DFT results

CeS2 [Pnma] by r2SCAN => magnetic moment 0.3 μB/atom
NaGaSiF6 [P312, No. 149] by r2SCAN => formation energy -3.0 eV/atom
AgInSe2 (silver indium selenide) [R3m, No. 160] by r2SCAN+rVV10 => sunlight absorbed by an opaque piece 77 %, daylight through a 10 nm film 65 %, width of hyperbolic range 0.04 eV, mean interband ε2 from 800 to 2500 nm 2.6
Rb3Ho2ErTe6 [C2/m, No. 12] by r2SCAN+rVV10 => formation energy -1.6 eV/atom
Ba8Sb5Cl [I-4] by r2SCAN+rVV10 => electrons per atom (filled shells, Ba 5p) 6.0, band centre from the valence band top (filled shells, Ba 5p) -13.54 eV, electrons per atom (filled shells, Sb 5s) 1.8, band centre from the valence band top (filled shells, Sb 5s) -7.73 eV, electrons per atom (filled shells, Sb 5p) 5.0, band centre from the valence band top (filled shells, Sb 5p) -0.95 eV
Sn2SiSe4 [P2_1/c, No. 14] by HSE06 => calculated least direct gap 1.85 eV, calculated band gap with spin-orbit coupling 1.78 eV, calculated least direct gap with spin-orbit coupling 1.82 eV
Zr2Pd3Pt3 [Pmmm, No. 47] by r2SCAN => shear modulus 98.6 GPa, Young's modulus 256 GPa, Poisson ratio 0.30, density 14 g/cm³, hydrostatic bulk modulus 213 GPa, universal anisotropy index 0.20
Sc2Ni6Si [P-3m1, No. 164] by r2SCAN => formation energy -0.5 eV/atom
CeAc2UO8 [P2/m, No. 10] by r2SCAN => formation energy -3.6 eV/atom
CaPt5 [P6/mmm, No. 191] by r2SCAN => states at the Fermi level 0.52 per eV per atom
CsAg2CrCl8 [P-1, No. 2] by r2SCAN+U+rVV10 => hole mass (at 6° from [10−1]) 1.9 m_e, hole mass (at 7° from the normal to the ac plane) 12 m_e
Sn3Te2Se [P-3m1] by r2SCAN+rVV10 => interband ε2 (0.5 eV) 12, interband ε2 (0.75 eV) 23, interband ε2 (1 eV) 37, interband ε2 (1.25 eV) 50, interband ε2 (1.5 eV) 60, interband ε2 (2 eV) 49
Mn3B [Cmcm, No. 63] by r2SCAN => bulk modulus 112 GPa
Ca4Ta2O9 [P6_3/m, No. 176] by r2SCAN => field gradient Vzz (Ta) 25.8 ×10²¹ V/m², field gradient's asymmetry (Ta) 0.00, quadrupole coupling size (Ta) 1976 MHz, highest NQR line (Ta) 424 MHz
Tl3Y2ScTe6 [C2/m, No. 12] by r2SCAN+rVV10 => mean Bader basin volume (Tl) 31.6 Å³, mean Bader basin volume (Y) 16.5 Å³, mean Bader basin volume (Sc) 12.2 Å³, mean Bader basin volume (Te) 42.9 Å³
Eu2YTaO6 [P2_1/c, No. 14] by r2SCAN => mean Bader basin volume (Eu) 17.6 Å³, mean Bader basin volume (Y) 12.1 Å³, mean Bader basin volume (Ta) 9.1 Å³, mean Bader basin volume (O) 13.8 Å³
V3Cr3Mn2 [Pmmm, No. 47] by r2SCAN => magnetisation 0.086 T, spin polarisation at Fermi level -48 %
Ba2RhPdGe [P4/nmm, No. 129] by r2SCAN => resistivity times mean free path along worst axis 131 ×10⁻¹⁶ Ω m²
SrZnGaAl2 [Imm2] by r2SCAN => electrons per atom (filled shells, Al 3p) 2.6, band centre from the Fermi level (filled shells, Al 3p) -2.94 eV
Pd8AuSe2 [Cm, No. 8] by r2SCAN => calculated band gap with spin-orbit coupling 0.00 eV
Fe2Ni8Rh [C2/m, No. 12] by r2SCAN => elastic constant (C11) 358 GPa, elastic constant (C12) 179 GPa, elastic constant (C13) 108 GPa, elastic constant (C22) 287 GPa, elastic constant (C23) 178 GPa, elastic constant (C33) 358 GPa
VWMo2 [Fm-3m, No. 225] by r2SCAN => calculated band gap with spin-orbit coupling 0.00 eV
YRhGa4Al [P4/mmm, No. 123] by r2SCAN => shear modulus 57.4 GPa, Young's modulus 144 GPa, Poisson ratio 0.25, density 6.58 g/cm³, hydrostatic bulk modulus 97.6 GPa, universal anisotropy index 0.21
Na2LaAcSe4 [P2/m, No. 10] by r2SCAN+rVV10 => formation energy -2.0 eV/atom
Sc4Ta2Ga3N3 [C2/c, No. 15] by r2SCAN => states at Fermi level with spin-orbit coupling 0.23 per eV per atom
PtSnO4 [P2/m, No. 10] by r2SCAN => electron mass (at 2° from [101]) 0.28 m_e, electron mass (at 3° from [10−1]) 0.63 m_e, electron mass (along b) 0.64 m_e
KSr2SbCl8 [P2/m, No. 10] by r2SCAN+rVV10 => hole mass (at 5° from the normal to the ab plane) 1.1 m_e, hole mass (at 5° from a) 1.7 m_e, hole mass (along b) 15 m_e
KNbO3 [Pm-3m] by r2SCAN => bulk over shear modulus 1.56, longitudinal sound speed 8.80 km/s, transverse sound speed 5.17 km/s, mean sound speed 5.73 km/s, Debye temperature 730 K, minimum lattice thermal conductivity 2.0 W/(m K)
BaAg3S3 [P6_3/m, No. 176] by r2SCAN+rVV10 => nearest neighbours (Ag–S) 2.43 Å, nearest neighbours (Ba–S) 3.19 Å
CeRhPbH2 [P6_3/mmc, No. 194] by r2SCAN => electrons per atom (filled shells, Pb 6s) 1.5, band centre from the Fermi level (filled shells, Pb 6s) -9.10 eV, electrons per atom (filled shells, Pb 6p) 2.5, band centre from the Fermi level (filled shells, Pb 6p) -2.58 eV, electrons per atom (filled shells, H 1s) 1.1, band centre from the Fermi level (filled shells, H 1s) -5.20 eV
V2IrC [R3m, No. 160] by r2SCAN => unscreened plasma energy of free electrons 4.05 eV, least unscreened plasma energy over polarisations 2.65 eV, lowest plasmon 12.84 eV, plasmonic quality −ε1/ε2 at 633 nm 0.15, sunlight absorbed by an opaque piece 35 %, daylight through a 10 nm film 12 %
BaAsSe2F [P-1, No. 2] by r2SCAN+rVV10 => electron effective mass 0.88 m_e